* monoclinic RuGd2LiO6 in P21/c, 99Ru Mössbauer effect: r²SCAN isomer shift against Ru metal (Ru) 0.09 mm/s, quadrupole coupling (Ru) 0.14 mm/s, field gradient Vzz (Ru) 1.86 ×10²¹ V/m², field gradient's asymmetry (Ru) 0.44
* hexagonal Ga3Rh2RuSc3 in P-62m, 99Ru Mössbauer effect: r²SCAN isomer shift against Ru metal (Ru) -0.34 mm/s, quadrupole coupling (Ru) 0.56 mm/s, field gradient Vzz (Ru) 7.18 ×10²¹ V/m², field gradient's asymmetry (Ru) 0.00